Calculated properties

Compound, System, Method, Remark, "ε(+1/0) − E_VBM, Si₀.₇₅Ge₀.₂₅ [eV]"
H interstitial at the SiO₂/Si₀.₇₅Ge₀.₂₅(110) interface (Si₀.₇₅Ge₀.₂₅ strained to Si), "depth of 0.4 Å in amorphous SiO₂ from interface 1, 1 Si neighbor(s) in charge state +1, 1 Si neighbor(s) in charge state -1", HISS, one site in one model; one charge is only metastable; the same calculation in HSE06 missed its lab check, 1.30